Calculated properties

Rh [Fm-3m], decohesion at a (111) layer of zinc atoms substituting for rhodium, 4.0 Zn per nm² or 1 per 4 primitive cells of the plane, neutral cell, cut between atomic planes 2.19 Å apart
functional: PBEsol on rescaled r2SCAN geometries
remark: the same calculation in r2SCAN missed its lab check; may be of another magnetic state
segregation energy per Zn atom from the bulk to the relaxed fracture surface (negative for an embrittler): -0.44 eV
relative change in relaxed work of separation with respect to the pure crystal: -5.9 %